[BEEF-vdW] CdTiBr6 [R-3]: elastic stiffness coefficient c13 = 12.98 GPa, elastic stiffness coefficient c33 = 42.14 GPa, elastic stiffness coefficient c44 = 9.63 GPa, Poisson's ratio (Voigt–Reuss–Hill average) = 0.275, speed of sound (longitudinal, polycrystalline) = 2.789 km/s, polycrystalline transverse sound velocity = 1.554 km/s